{"compound": "reaction Ru(EtCp)2* + O* → Ru(cyclo[C(CH2CH3)CCHCHCH])(EtCp)* + OH* on Ru(10-15)", "method": "harmonic transition-state theory on RPBE//rev-vdW-DF2", "log10 of the forward rate constant in s⁻¹ (200 °C, per site at unit coverages)": -0.4, "log10 of the forward rate constant in s⁻¹ (300 °C, per site at unit coverages)": 1.7, "log10 of the forward rate constant in s⁻¹ (400 °C, per site at unit coverages)": 3.3, "log10 of the backward rate constant in s⁻¹ (300 °C, per site at unit coverages)": -15.4}
{"compound": "Si-I", "system": "vacancy-germanium pair (V_{Si}–Ge_{Si}), global-minimum configuration found for each charge state", "method": "DFT-HSE06", "remark": "it may have changed its form; a charge isn't stable at this strain", "change in formation energy at -2% biaxial strain in the (001) plane in the most favourable orientation (charge +1, Fermi level at the valence band top) [meV]": -393}
{"compound": "substitutional N at the O site in a-InGaZnO with In:Ga:Zn = 2:1:3", "system": "at an O position whose bonds to In were 2.19, 2.22, 2.23 and 2.25 Å long before the defect was created", "method": "HISS", "remark": "a learned potential made the glass; not checked against measurements, and a related check on crystals missed; one site in one model", "transition level below conduction band (+1/-1) [eV]": 1.16, "transition level above valence band (+1/-1) [eV]": 2.15}
{"compound": "In2O3 in the amorphous state", "system": "In atom (bonded to 6 O; 3.89 Å from the defect) at an O vacancy (charge +2; the missing O was bonded to 4 In; nearest metals In at 2.5 Å, In at 2.6 Å, In at 2.6 Å, In at 2.8 Å and In at 3.3 Å)", "method": "LAK on r2SCAN geometries", "remark": "such values missed their lab check, which had only other elements; a learned potential made the glass; the sign means little, as η is near 1", "quadrupole coupling C_Q of ¹¹⁵In [MHz]": 57}
{"compound": "otherwise hydrogen-covered germanium (110) face", "system": "band of the bend of H bonded to Ge and Si (the higher in wavenumber of 2 such; one mode per cell) at the reacting site after the step SiH3* → SiH* + H2(g) (at two bonded surface atoms (Ge-SiH3 and Ge-H)), in-plane cell area of 1.4 nm²", "method": "rev-vdW-DF2", "remark": "the product may have lower forms", "harmonic wavenumber [cm-1]": 806}
{"compound": "free pair of neutral helium and zinc atoms", "system": "energetically lowest electronic state obtained", "method": "scalar-relativistic r2SCAN", "energy of the next electron configuration found above the lowest (0.05 Å apart) [eV]": 0.57, "energy of the next electron configuration found above the lowest (0.07 Å apart) [eV]": 0.56, "energy of the next electron configuration found above the lowest (0.1 Å apart) [eV]": 0.50, "energy of the next electron configuration found above the lowest (0.125 Å apart) [eV]": 0.51, "energy of the next electron configuration found above the lowest (0.15 Å apart) [eV]": 0.58, "energy of the next electron configuration found above the lowest (0.2 Å apart) [eV]": 0.58}
{"compound": "surface step CH3C(O)2CHC(CH3)O* + O* → CH3C(O)2CHC(CH2)O* + OH* on the (110) face of molybdenum", "method": "rev-vdW-DF2", "remark": "the barrier may be too low, as DFT didn't follow the whole path", "C-H distance in the transition state (breaking bond) [Å]": 1.51, "H-O distance in the transition state (forming bond) [Å]": 1.15, "magnitude of the transition state's imaginary frequency (rigid slab) [cm-1]": 1065, "net Bader charge on the adsorbate in the transition state [e]": -2.87, "zero-point correction to the forward barrier [eV]": -0.10}
{"compound": "gas-phase reaction AlCl3(SMe2) → AlCl3 + Me2S", "method": "PBE0-D3(BJ)", "remark": "this method missed its lab check", "bond dissociation enthalpy at 298 K [kJ/mol]": 129.6, "reaction entropy at 298 K and 1 bar [J/(mol K)]": 155}